Li-Ti co-doped wurtzite AlN with 8.33% Li and 16.7% Ti on the cation sites, zero stress, one Al₃₆Ti₈Li₄N₄₈ special quasirandom structure (SQS); DFT-LDA (remark: not checked against measurements); cell length a: 3.141 Å; c lattice parameter: 4.909 Å
amorphous In₂O₃, In atom (bonded to 5 O; to 6 O without the defect; 3.99 Å from the defect) at an O vacancy (charge +2; the missing O was bonded to 3 In; nearest metals In at 2.1 Å, In at 2.5 Å, In at 3.3 Å, In at 3.4 Å and In at 3.5 Å); r2SCAN meta-GGA (remark: not checked against measurements; a learned potential made the glass; includes a lasting rearrangement of the glass; without the cell's charged background, about 0.2 eV higher per unit of positive charge; with the core hole its sign may differ); initial-state indium 1s core-electron binding energy minus its mean value in the film without defects: -0.09 eV; initial-state ΔBE(In 1s) vs. the same atom without the defect: 0.08 eV